At the r²SCAN+rVV10 level, Nb5 Sn2 Te2 [C2/m] shows a total magnetic moment per atom of 0.00 μB per atom.
According to r²SCAN+rVV10, S3 Y2 [Pnma] has a total magnetic moment per atom of 0.00 μB per atom.
At the r²SCAN level, Li5Pd2As [P4/mmm] shows a total magnetic moment per atom of 0.00 μB per atom.
At the r²SCAN level, O4 Si1 Sn1 [P2₁] shows a total magnetic moment per atom of 0.00 μB per atom.
At the HSEsol level, CdZnP4 [C2221] shows a total magnetic moment per atom of 0.00 μB per atom.
At the r²SCAN+rVV10 level, In2Te3 [Cm] shows a total magnetic moment per atom of 0.00 μB per atom.
At the r²SCAN level, O12 Pb6 Te1 [R3] shows a total magnetic moment per atom of 0.00 μB per atom.
According to r²SCAN+U, Ga1 O4 V1 [P3₁21] has a total magnetic moment per atom of 0.00 μB per atom.
At the r²SCAN level, Al1 O3 Tl1 [Pnma] shows a total magnetic moment per atom of 0.00 μB per atom.
According to r²SCAN, Co4 Cu1 Ge5 Nb3 Ti2 [I-4m2] has a total magnetic moment per atom of 0.00 μB per atom.
According to r²SCAN+rVV10, Mo3 Na1 Se5 Tc3 Te3 [P1] has a total magnetic moment per atom of 0.00 μB per atom.
According to r²SCAN, Ba7 Mn6 O20 Pb1 [Cm] has a total magnetic moment per atom of 0.00 μB per atom.
According to r²SCAN, Ir3 Rh1 Ti2 Zn2 [Pn-3m] has a total magnetic moment per atom of 0.00 μB per atom.
At the r²SCAN level, O1 Zr2 [Imma] shows a total magnetic moment per atom of 0.00 μB per atom.
According to r²SCAN, C5 N3 Ta4 Ti4 [R-3m] has a total magnetic moment per atom of 0.00 μB per atom.
At the r²SCAN level, Al1 Ni2 Si3 [P-4m2] shows a total magnetic moment per atom of 0.00 μB per atom.
According to HSE06, Ba1 Co1 O8 S2 [R-3] (remark: the magnetic order is undecided) has a total magnetic moment per atom of 0.25 μB per atom.
At the vdW-DF-cx level, Ag2Te5 [R-3m] shows a total magnetic moment per atom of 0.00 μB per atom.
At the r²SCAN level, Al1 Ca3 Pd3 [Cmcm] shows a total magnetic moment per atom of 0.00 μB per atom.
At the HSE06 level, Ba3MnO4(PO4) [R3m] shows a total magnetic moment per atom of 0.00 μB per atom.
At the r²SCAN level, B15 H2 La2 Sr1 [I4/mmm] shows a total magnetic moment per atom of 0.00 μB per atom.
At the r²SCAN level, As7 Sb1 Sn6 [R-3] shows a total magnetic moment per atom of 0.00 μB per atom.
According to r²SCAN, Bi1 K2 O6 V1 [P2₁2₁2₁] has a total magnetic moment per atom of 0.00 μB per atom.
At the r²SCAN level, P4 V1 W1 [Cm] shows a total magnetic moment per atom of 0.10 μB per atom.
According to r²SCAN, Pd1 Sb1 Ti1 [F-43m] (remark: the magnetic order is undecided) has a total magnetic moment per atom of 0.00 μB per atom.
At the r²SCAN level, B10 Be2 Sc1 Zr5 [Amm2] shows a total magnetic moment per atom of 0.00 μB per atom.
According to r²SCAN, N1 O3 Ta1 Ti1 [P2₁] has a total magnetic moment per atom of 0.00 μB per atom.
According to r²SCAN, BaLa2S4 [I-42d] has a total magnetic moment per atom of 0.00 μB per atom.
According to r²SCAN, Ge1 Pb2 S4 Sn1 [R3m] has a total magnetic moment per atom of 0.00 μB per atom.
According to r²SCAN, As1 Ca1 Co7 Hf5 Sb7 Ta1 Ti1 [R3m] has a total magnetic moment per atom of 0.00 μB per atom.
According to r²SCAN+rVV10, Al1 Br1 Se1 [R3m] has a total magnetic moment per atom of 0.00 μB per atom.
At the r²SCAN level, Cs2RbH3 [P-3m1] shows a total magnetic moment per atom of 0.00 μB per atom.